sodium lithium hydride (NaLi2H3) (Cmc2_1, No. 36) / r²SCAN / D_calc 0.94 g/cm^3 / signed distance to the hull of all other phases (positive above) 38 meV/atom / crystal binding energy relative to isolated atoms 2.24 eV atom⁻¹